DFT (PBEsol) predicts that InScO3 [C2/m] has a crystal density of 5.502 g/cm^3, an average nearest-neighbor distance ⟨dNN⟩ of 2.047 Å, a lattice parameter along the a axis of 11.94 Å, a b-axis length of 3.208 Å, a unit-cell edge length c of 6.812 Å and a conventional unit-cell parameter β of 106.0 deg.
DFT (PBEsol) gives L12 Pt3Ga [Pm-3m] a crystal density of 18.52 g/cm^3, an average nearest-neighbor distance ⟨dNN⟩ of 2.748 Å, a lattice parameter along the a axis of 3.887 Å and a mean distance d_avg of the 12 nearest atoms from the Ga site of 2.748 Å. Measurements on Pt3Ga (Pm-3m) find a = 3.892 Å (γ', AuCu3 type).
DFT (PBE) predicts that VZnSrO4 [I4mm] has a crystal density of 5.043 g/cm^3, an average nearest-neighbor distance ⟨dNN⟩ of 1.930 Å, a lattice parameter along the a axis of 3.742 Å, a unit-cell edge length c of 12.60 Å and a mean distance d_avg of the 9 nearest atoms from the Zn site of 2.626 Å.
DFT (PBEsol) predicts that ordered GaP0.4As0.6 [R3m] has a crystal density of 4.880 g/cm^3, an average nearest-neighbor distance ⟨dNN⟩ of 2.392 Å, a lattice parameter along the a axis of 3.939 Å, a unit-cell edge length c of 48.26 Å and a mean distance d_avg of the 4 nearest atoms from the Ga site of 2.413 Å.
DFT (PBEsol) predicts that ordered CdS0.75Se0.25 [P3m1] has a crystal density of 5.081 g/cm^3, an average nearest-neighbor distance ⟨dNN⟩ of 2.535 Å, a lattice parameter along the a axis of 4.165 Å, a unit-cell edge length c of 27.19 Å and a mean distance d_avg of the 4 nearest atoms from the Cd site of 2.551 Å.
DFT (PBE) gives Cd3AgPt3Co [P4mm] a crystal density of 13.21 g/cm^3, an average nearest-neighbor distance ⟨dNN⟩ of 2.789 Å, a lattice parameter along the a axis of 4.119 Å, a unit-cell edge length c of 8.072 Å and an avg. 1NN shell distance (Pt site) of 2.838 Å.
DFT (PBE) predicts that Al4RhPt3 [R3] has a crystal density of 11.22 g/cm^3, an average nearest-neighbor distance ⟨dNN⟩ of 2.582 Å, a lattice parameter along the a axis of 6.936 Å, a unit-cell edge length c of 8.487 Å and a mean distance d_avg of the 7 nearest atoms from the Rh site of 2.611 Å.
DFT (PBEsol) predicts that Cd2CaS3 [Cmmm] has a crystal density of 4.244 g/cm^3, an average nearest-neighbor distance ⟨dNN⟩ of 2.583 Å, a lattice parameter along the a axis of 5.138 Å, a b-axis length of 14.58 Å, a unit-cell edge length c of 3.773 Å and a mean distance d_avg of the 8 nearest atoms from the Ca site of 3.068 Å.
DFT (PBEsol) gives Zr2HfSe6 [Immm] a crystal density of 6.838 g/cm^3, an average nearest-neighbor distance ⟨dNN⟩ of 2.741 Å, a lattice parameter along the a axis of 4.915 Å, a b-axis length of 6.613 Å, a unit-cell edge length c of 12.47 Å and a mean distance d_avg of the 4 nearest atoms from the Se site of 2.816 Å.
DFT (PBEsol) gives ZnNiTe2 [R3m] a crystal density of 6.340 g/cm^3, an average nearest-neighbor distance ⟨dNN⟩ of 2.495 Å, a lattice parameter along the a axis of 4.116 Å, a unit-cell edge length c of 20.31 Å and a mean distance d_avg of the 4 nearest atoms from the Ni site of 2.469 Å.
rev-vdW-DF2 predicts that AlB5P6 [Amm2] has a crystal density of 2.152 g/cm^3, an average nearest-neighbor distance ⟨dNN⟩ of 1.892 Å, a lattice parameter along the a axis of 7.104 Å, a b-axis length of 3.301 Å, a unit-cell edge length c of 17.56 Å and an avg. 1NN shell distance (P site) of 1.890 Å.
DFT (PBE) gives LuLaO3 [I4/mcm] a crystal density of 8.077 g/cm^3, an average nearest-neighbor distance ⟨dNN⟩ of 2.238 Å, a lattice parameter along the a axis of 5.932 Å, a unit-cell edge length c of 8.457 Å and a mean distance d_avg of the 6 nearest atoms from the Lu site of 2.185 Å.
DFT (PBEsol) predicts that SnFCl [P4/nmm] has a crystal density of 5.062 g/cm^3, an average nearest-neighbor distance ⟨dNN⟩ of 2.646 Å, a lattice parameter along the a axis of 3.966 Å, a unit-cell edge length c of 7.222 Å and a mean distance d_avg of the 4 nearest atoms from the Sn site of 2.473 Å.
DFT (PBE) predicts that CePbGa2O6 [R32] has a crystal density of 7.989 g/cm^3, an average nearest-neighbor distance ⟨dNN⟩ of 2.074 Å, a lattice parameter along the a axis of 5.583 Å, a unit-cell edge length c of 13.46 Å and a mean distance d_avg of the 6 nearest atoms from the Ga site of 2.018 Å.
DFT (PBE) predicts that Sn3HfSe8 [R-3m] has a crystal density of 5.794 g/cm^3, an average nearest-neighbor distance ⟨dNN⟩ of 2.723 Å, a lattice parameter along the a axis of 7.834 Å, a unit-cell edge length c of 18.87 Å and a mean distance d_avg of the 3 nearest atoms from the Se site of 2.744 Å.
DFT (PBEsol) gives Sn3PbCo3Mn [R3] a crystal density of 10.31 g/cm^3, an average nearest-neighbor distance ⟨dNN⟩ of 2.594 Å, a lattice parameter along the a axis of 7.143 Å, a unit-cell edge length c of 8.692 Å and a mean distance d_avg of the 8 nearest atoms from the Sn site of 2.749 Å.